[rev-vdW-DF2] NH3* on Ru(0001) at an acac precoverage of 1.9 nm⁻², 1.59 nm² cell, acac: acetylacetonate (remark: this method missed its lab check on clean surfaces; the clean surface's cell may differ in width): coverage-induced change in adsorption energy from the clean surface (positive if weaker) = -0.43 eV
[optB88-vdW//rev-vdW-DF2] MoO2F2 adsorbed on Mo(110) precovered with 23.2 B per nm², 1.12 nm² cell (remark: the same calculation in rev-vdW-DF2 missed its lab check on clean surfaces; it may split as it lands; it binds differently on the clean surface): coverage-induced change in adsorption energy from the clean surface (positive if weaker) = 3.60 eV
[RPBE//rev-vdW-DF2] IrF6 adsorbed on Zn-precovered Ir(111) with 15.5 Zn atoms per nm², A = 1.03 nm² (remark: the same calculation in rev-vdW-DF2 missed its lab check on clean surfaces; it binds differently on the clean surface): coverage-induced change in adsorption energy from the clean surface (positive if weaker) = -0.92 eV
[rev-vdW-DF2] Al(N(CH3)3) adsorbed on Rh(111) precovered with 9.9 AlCl per nm², A = 1.01 nm² (remark: this method missed its lab check on clean surfaces; an adsorbed state may be short-lived; it binds differently on the clean surface): coverage-induced change in adsorption energy from the clean surface (positive if weaker) = 2.57 eV
[rev-vdW-DF2] SiHCl2 surface species on the mixed Ni–Si termination of NiSi(111) with cyclopentadienyl (Cp) preadsorbed at an areal density of 1.9 nm⁻², A = 1.54 nm² (remark: this method missed its lab check on clean surfaces; the clean surface's cell may differ in width): coverage-induced change in adsorption energy from the clean surface (positive if weaker) = -0.17 eV
[RPBE//rev-vdW-DF2] Al(C2H5)3 adsorbed on Al-terminated θ-CuAl2(001) precovered with 2.2 acac per nm², 1.83 nm² cell, acac: acetylacetonate (remark: the same calculation in rev-vdW-DF2 missed its lab check on clean surfaces; the surface itself rearranges; the layer rearranges into a higher form than its reference, and a lower one may exist; the layer has a lower arrangement that the search missed; the clean surface's cell may differ in width; it binds differently on the clean surface): coverage-induced change in adsorption energy from the clean surface (positive if weaker) = 1.16 eV
[RPBE//rev-vdW-DF2] Al(CH3CH(CH2)CH3)3 adsorbed on Al/Ni-terminated NiAl(110) precovered with 7.3 CO per nm², A = 1.64 nm² (remark: the same calculation in rev-vdW-DF2 missed its lab check on clean surfaces; it may split as it lands; an adsorbed state may be short-lived; it binds differently on the clean surface): coverage-induced change in adsorption energy from the clean surface (positive if weaker) = 0.45 eV